An ordered monolayer of the phosphonic acid C8H19O3P (R-PO(OH)2 → RPO3H* + ½ H2, R = octyl) on bare Al(111) (3.63 molecules per nm², 1 per cell) was studied in rev-vdW-DF2 (remark: not checked against measurements), where its work function Φ of the uncoated substrate equals 4.30 eV.